Ca1 Cd1 Pb1 (P-62m, #189) (at the r2SCAN equilibrium geometry) was studied in LAK, where its average Fermi velocity equals 4.71 ×10⁵ m/s.
Within r²SCAN + spin-orbit coupling, zirconium tin carbide MAX phase (at the r2SCAN equilibrium geometry) is found to have an average Fermi velocity of 7.11 ×10⁵ m/s.
C15 YIr2 (at the r2SCAN equilibrium geometry) was studied in LAK, where its average Fermi velocity equals 3.12 ×10⁵ m/s.
LiIr (P-6m2) (r2SCAN structure) was studied in DFT-HSE06, where its average Fermi velocity equals 9.77 ×10⁵ m/s.
Mg2Rh (I4/mmm) (r2SCAN structure) was studied in LAK, where its average Fermi velocity equals 8.43 ×10⁵ m/s.
Within LAK, Al1 Hf1 Ni1 (P-62m, #189) (at the r2SCAN equilibrium geometry) is found to have an average Fermi velocity of 4.66 ×10⁵ m/s.
Within DFT-HSE06, BaAu2 (P6/mmm) (r2SCAN structure) is found to have an average Fermi velocity of 9.62 ×10⁵ m/s.
Within r²SCAN + spin-orbit coupling, gamma-zirconium monohydride (P42/mmc, #131) (at the r2SCAN equilibrium geometry) is found to have an average Fermi velocity of 4.42 ×10⁵ m/s.
Ru1 Si1 Zr1 (P-62m, #189) (at the r2SCAN equilibrium geometry) was studied in LAK, where its average Fermi velocity equals 5.11 ×10⁵ m/s.
Within DFT-PBEsol, Al1 Pt3 (I4/mcm, #140) (at the r2SCAN equilibrium geometry) (remark: the lattice has imaginary phonons at 295 K in one or more functionals) is found to have an average Fermi velocity of 4.66 ×10⁵ m/s.
B2 La5 N6 (C2/m, #12) (crystal structure from r²SCAN, cell edges b, c, a in order of increasing length) was studied in DFT-r2SCAN, where its average Fermi velocity equals 4.92 ×10⁵ m/s.
B2 Ir2 Zn1 (I4/mmm, #139) (at the r2SCAN equilibrium geometry) was studied in LAK, where its average Fermi velocity equals 6.38 ×10⁵ m/s.
Ag5 Ba1 (P6/mmm, #191) (at the r2SCAN equilibrium geometry) was studied in DFT-r2SCAN, where its average Fermi velocity equals 7.81 ×10⁵ m/s.
Cr3Si-type Mo3Al (at the r2SCAN equilibrium geometry) was studied in DFT-r2SCAN, where its average Fermi velocity equals 5.21 ×10⁵ m/s.
BaPt (P63/mmc) (r2SCAN structure) was studied in DFT-r2SCAN, where its average Fermi velocity equals 5.70 ×10⁵ m/s.
Ni1 P2 Ta1 (Pnma, #62) (relaxed using the r2SCAN functional, b the shortest axis and c the longest) was studied in DFT-HSE06, where its average Fermi velocity equals 5.42 ×10⁵ m/s.
Within LAK, cubic Laves phase Al2Lu (Fd-3m, #227) (at the r2SCAN equilibrium geometry) is found to have an average Fermi velocity of 5.69 ×10⁵ m/s.
Within DFT-r2SCAN, In1 La1 Ni2 (Pmma, #51) (relaxed using the r2SCAN functional, b the shortest axis and c the longest) is found to have an average Fermi velocity of 4.62 ×10⁵ m/s.
Pd2 Tl1 (Pnma, #62) (relaxed using the r2SCAN functional, b the shortest axis and c the longest) was studied in LAK, where its average Fermi velocity equals 6.93 ×10⁵ m/s.
1T-titanium(IV) selenide (P-3m1, #164) (at the r2SCAN equilibrium geometry) was studied in DFT-PBEsol (remark: without dispersion, so weakly bound layers or chains may lie too far apart; it has a gap, or nearly one, in some functional, so may be no metal; the lattice has imaginary phonons at 295 K in one or more functionals), where its average Fermi velocity equals 4.35 ×10⁵ m/s.
Heusler LiNi2Sn (at the r2SCAN equilibrium geometry) was studied in DFT-HSE06 (remark: the lattice has imaginary phonons at 295 K in one or more functionals), where its average Fermi velocity equals 8.58 ×10⁵ m/s.
Within DFT-r2SCAN, Ni3B (trinickel boride) (Pnma, #62) (DFT-r2SCAN optimised structure, c0 < a0 < b0) is found to have an average Fermi velocity of 2.75 ×10⁵ m/s.
TiCr2 (Fd-3m) (r2SCAN structure) was studied in DFT-PBEsol, where its average Fermi velocity equals 4.37 ×10⁵ m/s.
Within DFT-PBEsol, NaTl-type LiGa (at the r2SCAN equilibrium geometry) is found to have an average Fermi velocity of 7.30 ×10⁵ m/s.
Within LAK, rammelsbergite (nickel diarsenide) (DFT-r2SCAN optimised structure, c0 < a0 < b0) is found to have an average Fermi velocity of 5.64 ×10⁵ m/s.
In5 Y3 (Cmcm, #63) (relaxed using the r2SCAN functional, b the shortest axis and c the longest) was studied in DFT-HSE06, where its average Fermi velocity equals 5.64 ×10⁵ m/s.
Within r²SCAN + spin-orbit coupling, P1 Rh1 Ta1 (Pnma, #62) (relaxed using the r2SCAN functional, b the shortest axis and c the longest) is found to have an average Fermi velocity of 3.06 ×10⁵ m/s.
MgIn (P4/mmm) (r2SCAN structure) was studied in DFT-r2SCAN, where its average Fermi velocity equals 15.2 ×10⁵ m/s.
D023-ZrGa3 (I4/mmm) (r2SCAN structure) was studied in DFT-HSE06, where its average Fermi velocity equals 10.1 ×10⁵ m/s.
C1 Lu3 Tl1 (Pm-3m, #221) (at the r2SCAN equilibrium geometry) was studied in LAK (remark: its Fermi surface is small, so slight doping could change this greatly), where its average Fermi velocity equals 4.31 ×10⁵ m/s.
Within DFT-HSE06, Ag1 Mg1 Y1 (P-62m, #189) (at the r2SCAN equilibrium geometry) is found to have an average Fermi velocity of 5.23 ×10⁵ m/s.
B2 Lu1 Ru1 (Pnma, #62) (relaxed using the r2SCAN functional, b the shortest axis and c the longest) was studied in DFT-PBEsol, where its average Fermi velocity equals 1.96 ×10⁵ m/s.